First-principles data

compound; symmetry; method; remark; density of states within about 0.2 eV of the Fermi energy [states/eV per atom]
V3C2; R-3c; LDA; -; 0.674
CaSn2 intermetallic; Fd-3m; r2SCAN+SOC; doubtful; 0.090
scandium hafnium tin nitride ScHfSnN; P-3m1; HSE12+SOC; -; 0.246
Ta3Ru4Cu intermetallic; Pmmm; WC; -; 0.337